DFT results

(1 0 1) Ti2O3 surface in Immm, #71, outermost layer Ti, subsurface O, from the bulk band edges
functional: r2SCAN+U
ionization potential: 2.75 eV

(1 1 0) chalcopyrite CdSiAs2 surface, outermost layer As, subsurface CdSi, from the bulk band edges
functional: r2SCAN
ionization potential: 5.13 eV

(1 1 0) orthorhombic ZnGeN2 surface in Pna21, #33, outermost layer ZnN, subsurface Zn, from the bulk band edges
functional: HSE06
ionization potential: 7.11 eV

Ba2CaF6 in Immm, (001) surface, ending in half a plane of CaF2 over 2 F, from the bulk band edges
functional: r2SCAN
ionization potential: 7.49 eV

BaCrF6 in C2/m, (11-1) surface, ending in 2 F over BaCrF2, from the bulk band edges
functional: r2SCAN+U
ionization potential: 8.12 eV

(0 0 1) CrNbO4 surface in C2/m, #12, outermost layer 2 O, subsurface Cr, from the bulk band edges
functional: HSE06
ionization potential: 6.93 eV

(3 1 -1) Ag2TiO3 surface in C2/c, #15, outermost layer a half layer of O, subsurface a half layer of O and Ag, from the bulk band edges
functional: HSE06
ionization potential: 6.92 eV

(1 0 1) BaCrF4 surface in I4/mcm, #140, outermost layer a half layer of Cr, subsurface F, from the bulk band edges
functional: r2SCAN+U
ionization potential: 4.65 eV